Simulation summary

According to r²SCAN, Li2Ag4P6O18·2H2O (101) (P-1) (H termination above a half-occupied layer of O, Li, AgH, O and O) has an E − E_VBM of occupied surface states of 0.15 eV and an isotropic surface stress f (tensile positive) of 0.0 N/m.
According to r²SCAN, stillwellite-type strontium borophosphate (10-10) (O (out of SrPO) termination above O, SrP (out of SrPO) and O) has an E − E_VBM of occupied surface states of 0.28 eV, a depth of empty surface states below the conduction band minimum of 0.38 eV and an isotropic surface stress f (tensile positive) of 1.1 N/m.
According to r²SCAN, SrMnSbF (100) (P4/nmm) (SrMnSbF termination above SrMnSbF) has an E − E_VBM of occupied surface states of 0.39 eV and an isotropic surface stress f (tensile positive) of -0.3 N/m.
At the r²SCAN+U level, Ba2VO4 (001) (P21/c) (Ba termination above O) (remark: The ionisation energy lies outside the usual range, so it may be wrong) shows an E − E_VBM of occupied surface states of 0.10 eV and an isotropic surface stress f (tensile positive) of 0.6 N/m.
At the r²SCAN+U level, the (011) surface of Zn2Ni11O13 (Immm) (ending in half a plane of Ni over O, Ni, O, Zn, O, Ni, O, Ni, O, Ni, O and Ni) shows an E − E_VBM of occupied surface states of 0.68 eV, a depth of empty surface states below the conduction band minimum of 0.60 eV and an isotropic surface stress f (tensile positive) of 2.6 N/m.
At the r²SCAN+U level, NaLaNiWO6 (010) (P21/m) (a half-occupied layer of O termination above NaLaNiWO2) shows an E − E_VBM of occupied surface states of 0.17 eV, a depth of empty surface states below the conduction band minimum of 0.71 eV and an isotropic surface stress f (tensile positive) of 0.1 N/m.
At the r²SCAN level, scheelite thorium germanate (110) (2 O termination above ThGe) shows an E − E_VBM of occupied surface states of 0.85 eV and an isotropic surface stress f (tensile positive) of -0.3 N/m.
According to r²SCAN, CaNb2O3(PO4)2 (010) (C2/c) (2 O termination above 2 O) has an E − E_VBM of occupied surface states of 0.23 eV and an isotropic surface stress f (tensile positive) of -0.3 N/m.
At the r²SCAN level, the (101) surface of CaMn2P2 (I4/mmm) (ending in P over Mn) shows an E − E_VBM of occupied surface states of 0.22 eV and an isotropic surface stress f (tensile positive) of 0.3 N/m.
At the r²SCAN+U level, SrFe2(P2O7)2 (112) (P-1) (O termination above a half-occupied layer of O and O) shows an E − E_VBM of occupied surface states of 1.08 eV, a depth of empty surface states below the conduction band minimum of 0.39 eV and an isotropic surface stress f (tensile positive) of 1.8 N/m.
At the r²SCAN level, K2H7P3O9 (001) (P-1) (KO2 termination above K) shows an E − E_VBM of occupied surface states of 0.46 eV and an isotropic surface stress f (tensile positive) of 0.3 N/m.
According to r²SCAN, the (103) surface of T′-Nd2CuO4 (I4/mmm) (ending in half a plane of O over O and Nd) (remark: 4f levels left out) has an E − E_VBM of occupied surface states of 0.18 eV and an isotropic surface stress f (tensile positive) of 1.0 N/m.